{"compound": "copper gallium oxide", "space_group": "P-6m2", "method": "GGA-PBEsol", "remark": "doubtful", "mean nearest-neighbour distance [Å]": 2.034, "unit-cell parameter c [Å]": 4.215}